* Cs3CdBr6 (Cmc2_1): r²SCAN+rVV10 plasma frequency 2.03 eV, rms Fermi velocity 12.2 ×10⁵ m/s, resistivity times mean free path 145 ×10⁻¹⁶ Ω m², lowest plasma frequency 0.01 eV, highest plasma frequency 3.52 eV, resistivity times mean free path along best axis 48.5 ×10⁻¹⁶ Ω m²
* Y6In5Ga (Cmmm): DFT-r2SCAN electrons per atom (filled shells, Ga 4s) 1.2, band centre from the Fermi level (filled shells, Ga 4s) -6.41 eV, electrons per atom (filled shells, Ga 4p) 2.2, band centre from the Fermi level (filled shells, Ga 4p) -2.12 eV
* C10H12CoN2O6S (C2/c): r²SCAN+rVV10 shifted to the HSE06 gap onset of direct absorption at 1 per μm 3.78 eV, calculated onset above band gap 0.01 eV, onset of direct absorption at 10 per μm 3.91 eV, direct absorption at 589 nm 0.00 per μm, efficiency of an ideal solar cell 0.5 μm thick by direct absorption 0.3 %
* K2TiSi6O15 (Cc): DFT-r2SCAN mean Bader basin volume (K) 21.5 Å³, mean Bader basin volume (Ti) 6.7 Å³, mean Bader basin volume (Si) 2.8 Å³, mean Bader basin volume (O) 17.4 Å³
* Y3AlN2 (P6_3/mmc): DFT-r2SCAN formation energy -1.4 eV/atom
* La4Sn5Ge2 (P2/m): DFT-r2SCAN field gradient Vzz (Ge) -10.3 ×10²¹ V/m², field gradient's asymmetry (Ge) 0.28, quadrupole coupling size (Ge) 48.9 MHz, highest NQR line (Ge) 8.10 MHz
* FrVI3 (P6_3/mmc): r²SCAN+U+rVV10 magnetic moment 0.0 μB/atom
* YAu2Ga2 (I4/mmm): DFT-r2SCAN states at the Fermi level 0.41 per eV per atom
* CaAuInAl (Cmc2_1): DFT-r2SCAN mean Bader basin volume (Ca) 14.1 Å³, mean Bader basin volume (Au) 32.1 Å³, mean Bader basin volume (In) 25.8 Å³, mean Bader basin volume (Al) 14.7 Å³
* BaZnBiSb (I4/mmm): r²SCAN+rVV10 bulk modulus 41 GPa
* BiCu2O2(AsO4) (Pnma): r²SCAN+U nearest neighbours (As–O) 1.67 Å, nearest neighbours (Cu–O) 1.93 Å, nearest neighbours (Bi–O) 2.23 Å
* LaAuGa (Imm2): DFT-r2SCAN volume 23 Å³/atom